Within r2SCAN meta-GGA, K2Y2B2P4O18H2 [P-1, triclinic] is found to have a rigidity modulus of 26 GPa and a modulus of elasticity in tension of 65 GPa.